Simulation summary

Task: estimate the vdW-DF-cx result for GaGeTe (No. 166).
Answer: ρ_calc 5.42 g/cm³ and E_hull (compound itself excluded from the hull) 2 meV/atom
Measurements on it find a density of 5.46 g/cm³ (rhombohedral, calculated from lattice parameters, X-ray).

Task: estimate the r2SCAN+rVV10 result for In3SbSe2 (I4/mmm).
Answer: ρ_calc 6.73 g/cm³, E_hull (compound itself excluded from the hull) 64 meV/atom, atomization energy per atom 3.13 eV atom⁻¹ and N(EF) 0.30 per eV per atom

Task: estimate the r2SCAN+rVV10 result for Sc2InS (R-3m).
Answer: ρ_calc 4.76 g/cm³, E_hull (compound itself excluded from the hull) 28 meV/atom, atomization energy per atom 4.88 eV atom⁻¹ and N(EF) 0.49 per eV per atom

Q: What does r2SCAN meta-GGA give for La2Ni4GaSi3 (P4mm) (no spin)?
A: The ρ_calc is 6.68 g/cm³, the atomization energy per atom is 5.04 eV atom⁻¹ and the N(EF) is 0.763 per eV per atom.